First-principles data

[PBE+D3(BJ)] BiNbS2Se2 in Pm, monoclinic, two-dimensional (2D) nanosheet, 1 layer: cleaving energy = 0.41 J/m^2